| Compound | Space group | System | Theory | Density of states within about 0.4 eV of the Fermi energy [states/eV per atom] |
|---|---|---|---|---|
| ScHfIrCu | F-43m | - | DFT (PBEsol) | 0.676 |
| Cu3AsSe4 | I-42m | Bi substituting for As, 1 in 4 | r2SCAN meta-GGA | 0.421 |